DFT results

r²SCAN+rVV10 run on monolayer SnS on Au(110) finished: work of separation without relaxation = 1.090 J/m2, interlayer distance = 2.453 Å, work function Φ of the contact = 5.036 eV, change in vacuum level upon adsorption of the 2D material = -0.929 eV
r²SCAN+rVV10 run on monolayer PdSe2 on Ti(10-11) (remark: the sheet didn't stay whole) finished: work of separation without relaxation = 6.811 J/m2, interlayer distance = 1.333 Å, work function Φ of the contact = 4.332 eV, change in vacuum level upon adsorption of the 2D material = 1.026 eV
r²SCAN+rVV10 run on ML WSe2/Ru(10-11) interface finished: work of separation without relaxation = 1.302 J/m2, interlayer distance = 2.303 Å, work function Φ of the contact = 5.045 eV, change in vacuum level upon adsorption of the 2D material = -0.713 eV
r²SCAN+rVV10 run on ML α-In2Se3 (octahedral In down)/CuZn(110) interface (remark: the sheet didn't stay whole) finished: work of separation without relaxation = 1.441 J/m2, interlayer distance = 2.204 Å, work function Φ of the contact = 4.876 eV, change in vacuum level upon adsorption of the 2D material = -0.838 eV
r²SCAN+rVV10 run on ML InSe/PdBi2 interface finished: work of separation without relaxation = 0.323 J/m2, interlayer distance = 3.33 Å, work function Φ of the contact = 3.827 eV, change in vacuum level upon adsorption of the 2D material = 0.385 eV
r²SCAN+rVV10 run on ML PdS2/NbC(100) interface finished: work of separation without relaxation = 0.946 J/m2, interlayer distance = 2.704 Å, work function Φ of the contact = 3.703 eV, change in vacuum level upon adsorption of the 2D material = 0.773 eV
r²SCAN+rVV10 run on ML MoS2/Ca2N interface finished: work of separation without relaxation = 1.496 J/m2, interlayer distance = 2.56 Å, work function Φ of the contact = 3.575 eV, change in vacuum level upon adsorption of the 2D material = 1.044 eV
r²SCAN+rVV10 run on ML WSe2/Co(10-10) interface finished: work of separation without relaxation = 0.934 J/m2, interlayer distance = 2.318 Å, work function Φ of the contact = 4.857 eV, change in vacuum level upon adsorption of the 2D material = -0.671 eV
r²SCAN+rVV10 run on ML WSe2/Tl(0001) interface finished: work of separation without relaxation = 0.428 J/m2, interlayer distance = 3.266 Å, work function Φ of the contact = 3.559 eV, change in vacuum level upon adsorption of the 2D material = 0.339 eV
r²SCAN+rVV10 run on ML PbI2/Rh(100) interface (remark: the sheet didn't stay whole) finished: work of separation without relaxation = 1.987 J/m2, interlayer distance = 2.347 Å, work function Φ of the contact = 5.197 eV, change in vacuum level upon adsorption of the 2D material = 0.026 eV
r²SCAN+rVV10 run on ML GeS/VN(100) interface finished: work of separation without relaxation = 0.883 J/m2, interlayer distance = 2.607 Å, work function Φ of the contact = 3.771 eV, change in vacuum level upon adsorption of the 2D material = -0.066 eV
r²SCAN+rVV10 run on ML MoSi2N4/VN(100) interface finished: work of separation without relaxation = 0.440 J/m2, interlayer distance = 3.18 Å, work function Φ of the contact = 3.792 eV, change in vacuum level upon adsorption of the 2D material = -0.173 eV
r²SCAN+rVV10 run on ML WS2/Bi(0001) interface finished: work of separation without relaxation = 0.282 J/m2, interlayer distance = 3.306 Å, work function Φ of the contact = 4.219 eV, change in vacuum level upon adsorption of the 2D material = -0.031 eV
r²SCAN+rVV10 run on ML GaTe/Al(100) interface finished: work of separation without relaxation = 0.296 J/m2, interlayer distance = 3.513 Å, work function Φ of the contact = 4.401 eV, change in vacuum level upon adsorption of the 2D material = -0.116 eV
r²SCAN+rVV10 run on monolayer GaSe on Ag(100) finished: work of separation without relaxation = 0.507 J/m2, interlayer distance = 2.779 Å, work function Φ of the contact = 4.303 eV, change in vacuum level upon adsorption of the 2D material = -0.388 eV
r²SCAN+rVV10 run on ML WSSe (Se side down)/TaN(110) interface finished: work of separation without relaxation = 1.150 J/m2, interlayer distance = 2.631 Å, work function Φ of the contact = 4.354 eV, change in vacuum level upon adsorption of the 2D material = 0.291 eV
r²SCAN+rVV10 run on ML HfS2/Sn(101) interface finished: work of separation without relaxation = 0.379 J/m2, interlayer distance = 2.922 Å, work function Φ of the contact = 4.379 eV, change in vacuum level upon adsorption of the 2D material = 0.749 eV
r²SCAN+rVV10 run on monolayer MoS2 on NiSi2(110) finished: work of separation without relaxation = 0.373 J/m2, interlayer distance = 3.253 Å, work function Φ of the contact = 4.943 eV, change in vacuum level upon adsorption of the 2D material = -0.002 eV
r²SCAN+rVV10 run on ML α-In2Se3 (tetrahedral In down)/HfSiS interface finished: work of separation without relaxation = 0.292 J/m2, interlayer distance = 3.121 Å, work function Φ of the contact = 4.711 eV, change in vacuum level upon adsorption of the 2D material = 1.280 eV
r²SCAN+rVV10 run on ML phosphorene/Pb(111) interface finished: work of separation without relaxation = 0.488 J/m2, interlayer distance = 3.249 Å, work function Φ of the contact = 3.878 eV, change in vacuum level upon adsorption of the 2D material = 0.515 eV
r²SCAN+rVV10 run on monolayer HfSe2 on Sn(101) finished: work of separation without relaxation = 0.389 J/m2, interlayer distance = 3.093 Å, work function Φ of the contact = 4.169 eV, change in vacuum level upon adsorption of the 2D material = 0.759 eV
r²SCAN+rVV10 run on ML SnS2/Ca2N interface (remark: the sheet didn't stay whole) finished: work of separation without relaxation = 2.770 J/m2, interlayer distance = 2.197 Å, work function Φ of the contact = 3.602 eV, change in vacuum level upon adsorption of the 2D material = 1.447 eV
r²SCAN+rVV10 run on ML MoSe2/PdTe2 interface finished: work of separation without relaxation = 0.294 J/m2, interlayer distance = 3.463 Å, work function Φ of the contact = 4.802 eV, change in vacuum level upon adsorption of the 2D material = -0.064 eV
r²SCAN+rVV10 run on ML ZrNCl/Pd(111) interface finished: work of separation without relaxation = 0.521 J/m2, interlayer distance = 2.721 Å, work function Φ of the contact = 5.328 eV, change in vacuum level upon adsorption of the 2D material = -0.578 eV